optB88-vdW predicts that CaAgSb [Pnma] (+1.5% biaxial strain in the (001) plane) has a reflectivity R(λ = 589 nm) of 49.12 %, a refractive index at a wavelength of 589 nm of 4.689, an extinction coefficient k at 589 nm of 2.120, a refractive index at a wavelength of 193 nm of 1.229 and an extinction coefficient k at 193 nm of 1.781.
HSE06+D3(BJ) predicts that C4H8N10O8 [P-1] has a lowest q = 0 optical phonon frequency ν_opt (minus sign if imaginary) of 50.71 cm^-1.
PBEsol predicts that Ca2TaCo4Si3 [P-4m2] (on the lattice of Ca2TaIr4Si3) has a single-crystal elastic constant C33 of 60.48 GPa, a single-crystal elastic constant C44 of 49.47 GPa, a polycrystalline Poisson's ratio ν (Hill average) of 0.210, a speed of sound (longitudinal, polycrystalline) of 4.461 km s⁻¹, a shear sound speed (polycrystalline) of 2.703 km s⁻¹ and a ΘD (elastic) of 344.2 K.
revTPSS gives D022 niobium trialuminide [I4/mmm] (-2% biaxial strain in the (110) plane) an electronic density of states near the Fermi level (within about 0.2 eV) of 0.155 states/eV per atom, a mean Fermi velocity ⟨vF⟩ of 2.899 10⁵ m/s, a strain-induced change in total energy of 14.66 meV/atom and a mean in-plane stress (negative in compression) of -7.645 GPa.